When the reaction Ru(acac)2(CO)2(g) → Ru(s) + 5/2 C2H4(g) + 6 CO(g) + CH4(g) (acac: acetylacetonate) is calculated with CCSD(T) with measured sublimation enthalpies, the reaction enthalpy at 298 K is 4.84 eV.
When the reaction MoO2(acac)2(g) + 15/16 (CH3)3CNH2(g) → Mo(s) + 19/8 CH3CCC(CH3)O(g) + 15/16 CH3CN(g) + 29/8 H2O(g) (acac: acetylacetonate) is calculated with CCSD(T) with measured sublimation enthalpies, the reaction enthalpy at 298 K is 6.19 eV.
We ran ωB97M(2) with measured sublimation enthalpies on the reaction Ir(EtCp)(cod)(g) + 9/4 (CH3)3CNH2(g) → Ir(s) + 87/8 C2H4(g) + 9/4 HCN(g) (cod: 1,5-cyclooctadiene) (remark: the same calculation in ωB97M-V missed its lab check) and found that its reaction enthalpy at 298 K is 11.54 eV.
When the reaction Rh(C2H4)2(acac)(g) + 7 HCOOH(g) → Rh(s) + 16 CO(g) + 29/2 H2(g) (acac: acetylacetonate) is calculated with ωB97M-V with measured sublimation enthalpies (remark: this method missed its lab check), the reaction enthalpy at 298 K is 12.29 eV.